Simulation summary

the Ru-In-Pb compound Ru2In3Pb in Fmmm was studied in PET-OMAD-S (machine-learned potential) (remark: doubtful: the cell and its end members may not have kept one structure), where its alloy formation enthalpy from the P4/mmm parent compounds RuIn2 and RuPb2 equals 5.877 meV/atom.